Computed values

formula & space group & case & method & remark & result \\
\hline
wurtzite GaN & P63mc & F on N's site next to a vacancy of N, in the lowest form on its migration path & DFT-r2SCAN & the pair may not be bound; a rival form or path lies close; not checked against measurements & minimum eigenvalue of the elastic dipole tensor P(q = +3), electron chemical potential at the VBM (positive for a defect that expands the host) 5.6 eV; intermediate principal value of the force dipole tensor (elastic dipole, positive for dilation of the crystal) in the +3 charge state, E$_F$ at the valence band top 9.5 eV; elastic dipole tensor, max. principal value (q = +3, E$_F$ at VBM, > 0 for expansion) 12.5 eV \\
monoclinic Ga$_2$O$_3$ & - & Ni on the Ga site, minimum-energy configuration at every charge state & DFT-HSE06 & not checked against measurements & minimum eigenvalue of the elastic dipole tensor P(q = +1), electron chemical potential at the VBM (positive for a defect that expands the host) -6.6 eV; intermediate principal value of the force dipole tensor (elastic dipole, positive for dilation of the crystal) in the +1 charge state, E$_F$ at the valence band top -6.0 eV; elastic dipole tensor, max. principal value (q = +1, E$_F$ at VBM, > 0 for expansion) -5.1 eV \\